gas-phase conversion of WF<sub>6</sub> to W(PH<sub>2</sub>)F<sub>5</sub> via protonolysis by PH<sub>3</sub> with release of HF
functional: ωB97X-D3(BJ)
r(W–F) of the reacting bond in the first reactant: 1.84 angstrom
W–F Mayer bond order in the first reactant (reacting bond): 1.09
Hirshfeld partial charge on the W atom of the first reactant: 0.99 e
length of the reacting H–P bond in the second reactant: 1.42 angstrom
Mayer bond order of the second reactant's reacting hydrogen–phosphorus bond: 0.98

gas-phase formation of WH(O)F<sub>3</sub> and GeH<sub>3</sub>F from WOF<sub>4</sub> and GeH<sub>4</sub> via ligand exchange
functional: ωB97X-D3(BJ)
r(W–F) of the reacting bond in the first reactant: 1.85 angstrom
W–F Mayer bond order in the first reactant (reacting bond): 1.02
Hirshfeld partial charge on the W atom of the first reactant: 1.01 e
length of the reacting Ge–H bond in the second reactant: 1.53 angstrom
Mayer bond order of the second reactant's reacting germanium–hydrogen bond: 0.96
germanium partial charge in reactant 2 (Hirshfeld scheme): 0.24 e

reactant-side complex (gas-phase ligand exchange, WH(O)F<sub>3</sub> + BH<sub>3</sub> → WH<sub>2</sub>(O)F<sub>2</sub> + BH<sub>2</sub>F), in the singlet electronic state
functional: ωB97X-D3(BJ)
r(W–F) of the scissile bond: 1.87 angstrom
Mayer bond order of the W–F bond broken in the reaction: 0.99
r(B–H) of the scissile bond: 1.25 angstrom
Mayer bond order of the B–H bond broken in the reaction: 0.65
d(W–H) for the bond formed by the reaction: 2.03 angstrom
Mayer bond index of the W-H bond that the reaction creates: 0.29